Computed values

Formula & Symmetry & System & Method & Remark & Result \\
\hline
initially bare Si0.5Ge0.5(100), with buckled dimers (p(2×2)), after adsorbing 8.2 F per nm² & - & reaction 1/2 F2(g) → F(surface), surface unit cell of 1.23 nm² & RPBE//r²SCAN+rVV10 & r2SCAN+rVV10 missed its lab check on metals; a rebuilt layer, which a real surface needn't reach; one random arrangement of the alloy & mean ΔE_rxn from zero up to this coverage -4.04 eV; mean ΔE_rxn from 6.5 nm⁻² up to this coverage -4.09 eV \\
hydroxylated wurtzite ZnO(0001) bearing 5.6 μ-OH per nm², after Br replaced 1.8 OH per nm² & - & removal of one surface atom as ZnBr2(g), surface unit cell of 1.08 nm² & r²SCAN+rVV10 & not checked against measurements; a rebuilt layer, which a real surface needn't reach; an upper bound; the polar slab has an unscreened field & minimum removal energy over the sites sampled, any ligands coming from the surface 5.10 eV \\
L12 Al₃Sc(111)/L12 Al₃Sc(111) interface with 8.1 × 10¹⁴ H atoms/cm² & - & stack order bottom → top, close-packed atomic rows parallel, both electrodes aligned & DFT (PBEsol) & the same calculation in r2SCAN missed its lab check; an idealized interface; a lower structure may exist & smallest work of separation among the possible fracture planes 1.66 J/m2 \\
model native oxide of W: a-WO₃, 4.1 OH nm⁻² & - & tetraisopropoxohafnium adsorbed, 1.46 nm² surface unit cell & transition-state theory on HSE06-D3(BJ)//r²SCAN+rVV10 & not checked against measurements; one patch of a glass that a learned potential made & activation energy of non-dissociative desorption at 250 °C (Arrhenius) 1.81 eV; 150 °C rate constant for desorption as the intact molecule, as log10(k/s⁻¹) 1.5; 250 °C rate constant for desorption as the intact molecule, as log10(k/s⁻¹) 5.6; 350 °C rate constant for desorption as the intact molecule, as log10(k/s⁻¹) 8.4; 450 °C rate constant for desorption as the intact molecule, as log10(k/s⁻¹) 10.4 \\
amorphous In-Zn-O with In:Zn = 1:1 & - & O atom (bonded to 3 In and 1 Zn; 2.61 Å from the defect) at an O vacancy (charge +2; the missing O was bonded to 2 In and 2 Zn; nearest metals Zn at 2.3 Å, In at 2.5 Å, In at 2.7 Å, Zn at 3.1 Å and Zn at 3.2 Å) & HSE06 on r²SCAN geometries & such values missed their lab check; a learned potential made the glass & C_Q (e²qQ/h) of ¹⁷O 2.37 MHz \\
amorphous multicomponent oxide with In, Ga and Zn cations in a mole ratio of 1:2:1 & - & H atom (neighbours Ga at 1.66 Å (which has 4 O), Ga at 1.75 Å (4 O); nearest O at 2.35 and 2.40 Å) at an O vacancy holding one H (charge -1; as H on metal; the missing O was bonded to 1 In, 2 Ga and 1 Zn; nearest metals Ga at 1.8 Å, In at 2.0 Å, In at 2.2 Å, Zn at 2.5 Å and In at 3.2 Å) & DFT (r2SCAN) & such values missed their lab check, which had only other elements; a learned potential made the glass; the structure isn't a minimum in HSE06; metals trap two of the electrons, and in HSE06 such forms are almost never as stable as charge +1 & electric quadrupole coupling constant C_Q of the ²H nucleus 0.089 MHz; quadrupolar asymmetry parameter η_Q 0.12 \\
cyclic C(CH₃)CH₂CH₂CH₂CH₂ adsorbed on the Rh(211) surface & - & - & r²SCAN+rVV10//rev-vdW-DF2 & the same calculation in rev-vdW-DF2 missed its lab check; the slab's lower magnetic state isn't used & E_f (vs. CH₄(g), H₂(g)) 3.74 eV \\
InGaZnO₄ & P2/m & Co_Ga, Ga and Zn ordered in rows, charge +1, spin 3/2, about Cs symmetry, nucleus: O with 1 Co at 1.86 Å, 2 Zn at 2.01 Å and 1 Ga at 2.16 Å, 1.86 Å from the atom with the most spin & hybrid DFT (HSE06) & the ground state is unsure & principal component of A(¹⁷O) with the smallest absolute value -7.53 MHz; ¹⁷O HFC principal value A_ii (second largest in magnitude) -19.9 MHz; ¹⁷O HFC principal value A_ii (greatest in magnitude) -21.1 MHz; core spin-polarisation contribution to A_iso(¹⁷O) 6.18 MHz \\
wurtzite Al0.75Sc0.25N with Be on 4.17% of the cation sites and O on 4.17% of the anion sites & - & stress-free, one quasi-random Al34Sc12Be2N46O2 cell & HSE06 on r²SCAN+rVV10 geometries & this method missed its lab check & calculated energy band gap (counting any defect levels) 4.77 eV \\
bare NiSi(010), in the setting Pnma, whose b is the shortest axis & - & O atom (in C4H10AlO; bonded to C and Al, and to Si of the surface) of reacted AlMe2(OiPr) (split into C4H10AlO (on Ni and Si) and CH3 (on Si)), coverage 0.44 per nm² & r²SCAN+rVV10 & the thin slab distorts; the surface is metastable, as it has a lower form; other products may be lower & internuclear distance of the oxygen-carbon bond 1.49 Å; internuclear distance of the oxygen-aluminum bond 1.94 Å; adsorbate–surface O–Si bond length 1.76 Å; height above the topmost non-hydrogen atom of the adsorbate-free surface 1.6 Å \\
ZB GaN containing 16.7% zinc and 16.7% hafnium (cation basis) & - & fully relaxed Ga₃₂Zn₈Hf₈N₄₈ supercell, one special quasi-random structure & r²SCAN+rVV10 & not checked against measurements & energy difference from the wurtzite phase, E − E_wurtzite 10.3 meV per formula unit \\
HF-aided aqueous reaction of water with the SiO₂ model cluster Si(OH)₂F-OSi(OH)₃ that breaks the Si–O bond & - & associative pathway, 3 additional explicit waters, etchant concentration 1 mol/L & ωB97M-V/SMD//B3LYP-D4 & this method missed its lab check; in ωB97M-V/SMD it lies below a neighboring minimum, so is no barrier from that side & Gibbs free energy change at 25 °C from the separated reactants to transition state 1 (Si-O bond-forming step) 42.6 kJ mol⁻¹ \\